Computed values

anti-aligned HfS$_2$ bilayer in the AbC AcB registry, under a normal load of 1 GPa, stacking sequence read from the bottom, uppercase = anion / optB86b-vdW (remark: not checked against measurements) / electrostatic potential step (vacuum above minus below) 49.9 mV / interlayer shear mode of rigid layers 16.2 cm-1 / interlayer breathing mode of rigid layers 38.3 cm-1 / mean electrostatic potential at the upper layer's atoms minus the lower's 39.3 mV
antiparallel bilayer of SnSe2 on HfSe2 midway between AbC AcB and AbC BaC stacking, sites labeled bottom to top, uppercase for anions and lowercase for cations, strained to the same lattice parameter / HSE06-D3(BJ) on r2SCAN+rVV10 geometries (remark: not checked against measurements) / electrostatic potential step (vacuum above minus below) -7.3 mV
a parallel bilayer of MoS2 in AbA BcB stacking, under a vertical pressure of 0.5 GPa, sites lettered from the bottom, anions in capitals / rev-vdW-DF2 (remark: not checked against measurements) / electrostatic potential step (vacuum above minus below) -70.8 mV / interlayer shear mode of rigid layers 24.7 cm-1 / interlayer breathing mode of rigid layers 40.8 cm-1 / splitting of the top two valence bands at K 77 meV / mean electrostatic potential at the upper layer's atoms minus the lower's -68.8 mV
parallel bilayer of SnSe2 on GaSe in AbbA AbC stacking, sites labeled bottom to top, uppercase for anions and lowercase for cations, strained to the same lattice parameter / HSE06-D3(BJ) on r2SCAN+rVV10 geometries (remark: not checked against measurements) / electrostatic potential step (vacuum above minus below) -32.3 mV
AbA CaC-stacked van der Waals heterostructure of monolayer WSSe (S-W-Se, S side down) on monolayer MoSe$_2$, sites labeled bottom to top, uppercase for anions and lowercase for cations, strained to the same lattice parameter / rev-vdW-DF2 (remark: not checked against measurements) / electrostatic potential step (vacuum above minus below) 720.1 mV / interlayer shear mode of rigid layers 16.2 cm-1 / interlayer breathing mode of rigid layers 28.7 cm-1
a 4-layer stack of MoSe2 in AbA CaC AcA CbC stacking, sites lettered from the bottom, anions in capitals / HSE06-D3(BJ) on r2SCAN+rVV10 geometries (remark: not checked against measurements) / electrostatic potential step (vacuum above minus below) 0.0 mV / out-of-plane 2D polarization (positive upward) 0.000 pC/m
parallel bilayer of H-WTe2 on H-MoTe2 in AbA AbA stacking, sites labeled bottom to top, uppercase for anions and lowercase for cations, strained to the same lattice parameter / rev-vdW-DF2 (remark: not checked against measurements) / electrostatic potential step (vacuum above minus below) 21.4 mV
an antiparallel bilayer of SnS2 on GaS in AbbA AcB stacking, sites lettered from the bottom, anions in capitals, strained to a common lattice / rev-vdW-DF2 (remark: not checked against measurements) / electrostatic potential step (vacuum above minus below) -31.0 mV
bilayer van der Waals heterostructure of HfS$_2$ on ZrS$_2$ in the antiparallel AbC BaC configuration, sites labeled bottom to top, uppercase for anions and lowercase for cations, strained to the same lattice parameter / HSE06-D3(BJ) on r2SCAN+rVV10 geometries (remark: not checked against measurements) / electrostatic potential step (vacuum above minus below) -11.5 mV
bilayer of WSSe (S-W-Se from the bottom) on MoSSe (S-Mo-Se from the bottom) in AbA AbA stacking, sites labeled bottom to top, uppercase for anions and lowercase for cations, strained to the same lattice parameter / rev-vdW-DF2 (remark: not checked against measurements) / electrostatic potential step (vacuum above minus below) 1427.0 mV
bilayer of GaSe-type In2SSe (Se-In-In-S from the bottom) on InSe midway between AbbA BccB and AbbA CaaC stacking, sites labeled bottom to top, uppercase for anions and lowercase for cations, strained to the same lattice parameter / rev-vdW-DF2 (remark: not checked against measurements) / electrostatic potential step (vacuum above minus below) -232.1 mV
bilayer of WSSe (S-W-Se from the bottom) in AbA BcB stacking, stacking listed bottom to top, anions in uppercase / HSE06-D3(BJ) on r2SCAN+rVV10 geometries (remark: not checked against measurements) / electrostatic potential step (vacuum above minus below) 1393.6 mV
bilayer of α-In2Se3-type Ga2Se3 (fourfold side down) in AbBcA AbBcA stacking, stacking listed bottom to top, anions in uppercase / optB86b-vdW (remark: not checked against measurements; rough, as the gap is nearly or fully closed) / electrostatic potential step (vacuum above minus below) -2000.8 mV
antiparallel bilayer of PtSe2 on HfS2 midway between AbC AcB and AbC BaC stacking, sites labeled bottom to top, uppercase for anions and lowercase for cations, strained to the same lattice parameter / rev-vdW-DF2 (remark: not checked against measurements) / electrostatic potential step (vacuum above minus below) -26.7 mV
H-WSTe/MoSe$_2$ van der Waals bilayer (AbA CaC, upper layer ordered S-W-Te from the interface), sites labeled bottom to top, uppercase for anions and lowercase for cations, strained to the same lattice parameter / HSE06-D3(BJ) on r2SCAN+rVV10 geometries (remark: not checked against measurements) / electrostatic potential step (vacuum above minus below) 1552.2 mV
5-layer stack of InSe in AbbA CaaC AbbA CaaC AbbA stacking, stacking listed bottom to top, anions in uppercase / HSE06-D3(BJ) on r2SCAN+rVV10 geometries (remark: not checked against measurements) / electrostatic potential step (vacuum above minus below) 0.0 mV / out-of-plane 2D polarization (positive upward) 0.000 pC/m
anti-aligned PtSe$_2$ bilayer in the AbC AcB registry, under a normal load of 2 GPa, stacking sequence read from the bottom, uppercase = anion / HSE06-D3(BJ) on r2SCAN+rVV10 geometries (remark: not checked against measurements) / electrostatic potential step (vacuum above minus below) 121.0 mV
an antiparallel bilayer of GaS on H-MoTe2 in AbA BaaB stacking, sites lettered from the bottom, anions in capitals, strained to a common lattice / rev-vdW-DF2 in Quantum ESPRESSO on VASP's geometries (remark: not checked against measurements) / electrostatic potential step (vacuum above minus below) -9.9 mV
a parallel bilayer of H-MoTe2 in AbA BcB stacking, at -1% biaxial strain, sites lettered from the bottom, anions in capitals / optB86b-vdW (remark: not checked against measurements) / electrostatic potential step (vacuum above minus below) -51.0 mV / interlayer shear mode of rigid layers 15.7 cm-1 / interlayer breathing mode of rigid layers 24.2 cm-1 / splitting of the top two valence bands at K 60 meV / mean electrostatic potential at the upper layer's atoms minus the lower's -47.5 mV
an antiparallel bilayer of PtS2 on GaS in AbbA AcB stacking, sites lettered from the bottom, anions in capitals, strained to a common lattice / optB86b-vdW (remark: not checked against measurements) / electrostatic potential step (vacuum above minus below) -70.3 mV
bilayer of α-In2Se3 (fourfold side down) in AbBcA AcCbA stacking, stacking listed bottom to top, anions in uppercase / optB86b-vdW (remark: not checked against measurements; rough, as the gap is nearly or fully closed; a layer's own planes slip at some shifts, so it may keep its form only by symmetry) / electrostatic potential step (vacuum above minus below) -1885.9 mV
parallel bilayer of CdI2-type ZnCl2 on H-MoTe2 in AbA CaB stacking, sites labeled bottom to top, uppercase for anions and lowercase for cations, strained to the same lattice parameter / optB86b-vdW (remark: not checked against measurements) / electrostatic potential step (vacuum above minus below) 147.9 mV / interlayer shear mode of rigid layers 12.4 cm-1 / interlayer breathing mode of rigid layers 29.4 cm-1
an antiparallel bilayer of PtS2 in AbC AcB stacking, under a vertical pressure of 2 GPa, sites lettered from the bottom, anions in capitals / HSE06-D3(BJ) on r2SCAN+rVV10 geometries (remark: not checked against measurements) / electrostatic potential step (vacuum above minus below) 134.4 mV
a bilayer of MoSSe (S-Mo-Se from the bottom) on MoSe2 in AbA CbC stacking, sites lettered from the bottom, anions in capitals, strained to a common lattice / optB86b-vdW (remark: not checked against measurements) / electrostatic potential step (vacuum above minus below) 615.2 mV / interlayer shear mode of rigid layers 14.9 cm-1 / interlayer breathing mode of rigid layers 28.6 cm-1